Computed values

Q: What does HSE06 give for indium vacancy with 2 incorporated hydrogen atoms near the interface of amorphous HfO₂ on amorphous In₂O₃ (0.8 Å into the a-In₂O₃ from interface 1) (remark: one site in one model; shallow levels aren't counted; includes a wider rearrangement of the stack)?
A: The thermodynamically stable charge state with EF at the valence band maximum of amorphous In₂O₃ is 4 e and the stable charge state at the CBM of amorphous In₂O₃ is -1 e.